Simulation summary

Task: estimate the DFT-r2SCAN result for Ta5Nb5Mn2 (No. 47) (1:1 superlattice).
Answer: ΔHf 0.06 eV atom⁻¹

Q: What does rMS-RPBEl give for LiCo2Si (No. 225)?
A: The ΔHf is -0.37 eV atom⁻¹.